Computed values

crystal, space group, case, method, remark, result, measured
HfSiC2, P3m1, -, r2SCAN meta-GGA, -, calculated density 7.304 g/cm3; mean nearest-neighbour (NN) spacing 1.957 Å; length of lattice vector a 3.342 Å; c-axis lattice parameter 27.11 Å; average distance from the Hf site to its 4 nearest neighbors 2.118 Å, -
Mn3IrRhSe8, Cm, at a pressure of 2 GPa, vdW-DF, not the ground state, net magnetization 0.77 μB per atom, -
Cu3GeO4, I-42m, -, GGA-PBEsol, -, V/N 11.5 Å^3/atom, -
HfCr4In3, P4/mmm, -, HSE06 hybrid DFT, doubtful: it relaxed to a cell whose proportions differ from the given one's by over 8%, bulk modulus 73 GPa, -
NaF5, I41/amd, at a pressure of 10 GPa, evGW0@PBEsol, -, calculated Eg^dir 1.784 eV; median of the optical transition energies 2.112 eV, -
Sc4MoIr3, I4/mmm, -, PET-OMat-S (machine-learned potential), -, V/N 17.2 Å^3/atom, -
Mo4W5, C2/m, "under biaxial strain of -3% in the (001) plane, other dimensions fixed", PET-MAD-S 1.6 (machine-learned potential), -, strain energy 47.25 meV atom⁻¹; ⟨σ∥⟩ (tension positive) -16.67 GPa, -
Ru4Nb3C6, R-3m, -, PET-OMAD-S (machine-learned potential), -, Hill shear modulus 34.20 GPa; Hill-averaged Young's modulus 98.43 GPa; single-crystal elastic constant C11 401.6 GPa; single-crystal elastic constant C12 197.8 GPa; single-crystal elastic constant C13 220.3 GPa; single-crystal elastic constant C33 341.5 GPa, -
CBrN, Pmmn, -, RPA@r2SCAN, -, E_form 0.44 eV per atom, formation enthalpy 33.58 kcal/mol (298 K)
LiRuO3, R-3, -, r2SCAN meta-GGA, -, E_form -1.41 eV per atom, -
C2Cl4N3P, Cmcm, -, DFT-LDA, -, hole effective mass (harmonic mean over directions) 2.192 m₀, -
Sr2IrInO6, C2/m, ε_biax = +0.75% in the (001) plane, GGA-PBEsol, -, V/N 13.2 Å^3/atom, -